DFT results

C$_{3}$H$_{11}$MnNO$_{8}$P$_{2}$ (P$\bar{1}$, No. 2)
functional: r2SCAN+U+rVV10
net magnetic moment μ: 0.00 Bohr magnetons per atom

Na2Mo2O7 (Cmce)
functional: DFT (r2SCAN)
shortest Mo–O bond length: 1.72 angstrom
shortest Na–O bond length: 2.36 angstrom

CaIr$_{2}$GaGe (P4/nmm, No. 129)
functional: DFT (r2SCAN)
color coordinate L*: 78
color coordinate a*: 1
CIE b*: 2
C*: 3

Ba$_{2}$Ge (Pnma, No. 62)
functional: DFT (r2SCAN)
electron density-of-states effective mass: 0.34 m0
conduction-band effective DOS at 300 K: 4.9e+18 cm^-3
ΔE to next CB: 0.57 eV
hole mass: 0.47 m0
hole density-of-states effective mass: 0.68 m0
VB effective density of states at 300 K: 1.4e+19 cm^-3